Calculated properties

We ran HSE06 on a (110)-oriented surface of NbV2Mo (space group P4/mmm, No. 123) (d_slab = 8.7 Å) (remark: doubtful: it includes the strain energy of another functional's geometry) and found that its γ_surf is 2.6 J m⁻². We ran r²SCAN on a (11-20)-oriented surface of V4AuC2S (space group P-6m2, No. 187) (d_slab = 7.5 Å) and found that its γ_surf is 2.2 J m⁻². When a (100)-oriented surface of IrPt2B2 (space group C2/m, No. 12) (d_slab = 12.1 Å) is calculated with HSE06 (remark: doubtful: it includes the strain energy of another functional's geometry), the γ_surf is 1.9 J m⁻². We ran BEEF-vdW on a (111)-oriented surface of L12 VPd3 (d_slab = 6.6 Å) (remark: doubtful: it includes the strain energy of another functional's geometry) and found that its γ_surf is 1.5 J m⁻².